First-principles data

Calculations on the (10-10) surface plane of cesium graphite (CsC8) (space group P6/mmm, No. 191) (17.2 Å thick layer) with PBEsol yield a vacuum work function of 2.83 eV.
Calculations on the (100) surface of Sr5Ga2 (space group C2/c) (9.0 Å film) with BEEF-vdW (remark: doubtful: it includes the strain energy of another functional's geometry) yield a surface energy γ of 0.45 J m-2.
With r²SCAN, we obtain for the (110) surface plane of hafnium zirconium carbide HfZr4C5 (space group I4/mmm, No. 139) (9.3 Å thick layer) a density of states within about 0.2 eV of the Fermi energy of 0.138 states/eV per atom.
Calculations on a neutral Ca-site vacancy (site 2 of 3) in intermetallic SrCa3Au4 (space group P4/mmm, No. 123) (relative to the pure elements, supercell of 32 atoms) with HSE06 (remark: doubtful: it includes the strain energy of another functional's geometry) yield an E_f of 1.39 eV.
Calculations on In2Ga2Te5S (space group Cm) with r²SCAN+D3(BJ) yield an orientationally averaged effective hole mass (harmonic average) of 0.505 mₑ, a median optical transition energy of 3.795 eV and a formation energy referenced to the Cmc21 phases of InGaS3 and InGaTe3 of 43.23 meV per atom.
With PET-OMat-S+D3(BJ) (machine-learned potential), we obtain for a neutral Y-site vacancy in yttrium silver tin selenide Y3Ag3SnSe8 (space group R-3m, No. 166) (relative to the pure elements, supercell of 30 atoms) an E_f of 6.22 eV.
Calculations on the (110) surface plane of intermetallic TiNiAl2 (space group P4/mmm, No. 123) (10.0 Å thick layer) with LDA yield a density of states within about 0.2 eV of the Fermi energy of 0.775 states/eV per atom.
With PBEsol, we obtain for Cu substituting for Cd in CdHg3STe3 (space group R3m) (1 in 4) a substitution energy of 0.84 eV.
With r²SCAN+rVV10, we obtain for a neutral Mn-on-Rh antisite in intermetallic TiMnRh2 (space group P4/mmm, No. 123) (32 atoms per supercell) a density of states within about 0.4 eV of the Fermi energy of 0.355 states/eV per atom, a near-E_F spin polarization of -9.17 %, a total spin moment per cell of 42.33 μ_B and a largest local magnetic moment (spin contribution) of 4.136 μ_B.
With LDA, we obtain for P substituting for N (site 3 of 3) in Ga2NAs (space group Pm, No. 6) (1-in-6 replacement) a density of states within about 0.4 eV of the Fermi energy of 0.098 states/eV per atom.
With HSE06, we obtain for intermetallic Ti4Au4Al3In (space group Imm2, No. 44) a formation energy referenced to the P63/mmc phases of TiAuAl and TiAuIn of 9.168 meV per atom.
With r²SCAN+rVV10, we obtain for the zirconium niobium aluminum carbide ZrNb3Al2C2 (space group P3m1, No. 156) a volume of 15.1 Å^3/atom.